DFT results

According to HSE06+BSE, SrPbHf₂O₆ (strontium lead hafnium oxide) (space group Imm2) (in the BaPbHf₂O₆ lattice) has a refractive index at λ = 589 nm from the Bethe–Salpeter equation of 2.380. At the PET-OMat-S (machine-learned potential) level, CrFe₅Ir₂N₂ (chromium iron iridium nitride) (space group I4/mmm) shows a θD from the mean sound velocity of 378.1 K. At the SevenNet-l3i5 (machine-learned potential) level, YSc2GaN (space group P4/mmm) (remark: without LO-TO splitting) shows an ω_max(Γ) of 415 cm^-1. According to r²SCAN, AgAlSe2 (space group P3m1) (-1.5% biaxial strain in the (0001) plane, other dimensions held) has a strain energy Es of 4.965 meV atom⁻¹ and an average in-plane normal stress (+ tensile, − compressive) of -2.503 GPa.